DFT results

r²SCAN ΔSCF on r²SCAN+rVV10 geometries predicts that a surface O atom (bonded to Ga, and to Si of the adsorbate; 0.4 Å above the adsorbate-free surface's top heavy atom) beside the adsorbed product of the step O-H* + Si2Cl6 → O-Si(SiCl3)Cl2* + HCl (SiCl3 = trichlorosilyl) on am-InGaZnO₄ with a surface OH concentration of 6.9 per nm² (at a coverage of 0.86/nm²) (remark: its lab check passed, but had no case like this; one small patch, and a learned potential made the glass; the surface is metastable, as it has a lower form; the product may have lower forms) has an O 1s BE (vs. E_vac of the adsorbate-free surface, one-point calibration to experiment) of 536.46 eV, a XPS chemical shift of O 1s from the substrate component of 1.91 eV, an O 1s CLS in the initial-state approximation, relative to the substrate peak of 0.87 eV and a final-state term of ΔEB(O 1s) relative to the substrate peak of 1.04 eV.
a collision-limit estimate on ωB97M(2)//PBE0-D3(BJ) gives the gas-phase reaction SnCl4 → SnCl3 + Cl (remark: not checked against measurements) a log₁₀ of the upper-bound high-pressure-limit rate coefficient in s⁻¹ at 200 °C of -21.2, a log₁₀ of the upper-bound high-pressure-limit rate coefficient in s⁻¹ at 300 °C of -14.4 and a log₁₀ of the upper-bound high-pressure-limit rate coefficient in s⁻¹ at 400 °C of -9.7.
RPBE at r²SCAN's lattice predicts that B on Si's site next to In on Si's site in diamond cubic Si in Fd-3m (charge -1, C3v symmetry, local vibrational mode: the only one, 2-fold degenerate) has an ω_harm (64-site cell, 1 k-point) of 659 1/cm.
r²SCAN+rVV10 gives Al–Ge co-doped polar o-phase Hf₀.₅Zr₀.₅O₂ (Pca2_1) with Al on 12.5% and Ge on 6.25% of cation sites, compensated by vacancies on 3.12% of O sites (stress-free, one Hf₁₃Zr₁₃Al₄Ge₂O₆₂ SQS, monodomain, 1 = long axis, 3 = polarization direction with fluorite as the nonpolar reference) (remark: not checked against measurements; the polar phase is strongly distorted) a piezoelectric charge constant d33 of -4.1 pm/V, a piezoelectric charge constant d31 of -6.8 pm/V, a piezoelectric charge constant d32 of -0.9 pm/V, a piezoelectric charge constant d15 of -8.4 pm/V, a piezoelectric charge constant d24 of 4.0 pm/V and a substrate-clamped piezoelectric response d33,f along c of -5.76 pm/V.